DFT results

We ran r2SCAN+rVV10 on Rb2RhNp2S6 (space group C2/m) and found that its energy above hull is 95 meV/atom, its cohesive energy is 4.74 eV/atom, its density is 5.24 g/cm³ and its formation energy with spin-orbit coupling is -1.472 eV/atom. In the lab, CsBC4N4 (phase not stated) shows a density of 2.013 g/cm³ (from X-ray cell). When CsBC4N4 (space group I4_1/a) is calculated with r2SCAN, the energy above hull is 385 meV/atom, the cohesive energy is 5.69 eV/atom and the density is 2.01 g/cm³.